Simulation summary

Q: What does HSE06 on r2SCAN geometries give for a Ga atom (bonded to 4 O; 3.16 Å from the defect) at an O vacancy (charge +2; the missing O was bonded to 1 In and 3 Ga; nearest metals Ga at 1.8 Å, Ga at 2.3 Å, In at 2.8 Å, Ga at 3.2 Å and Ga at 3.5 Å) in a-InGaO (In:Ga = 1:2) (remark: such values missed their lab check; a learned potential made the glass)?
A: The ⁷¹Ga NMR quadrupolar coupling parameter C_Q is 22.7 MHz.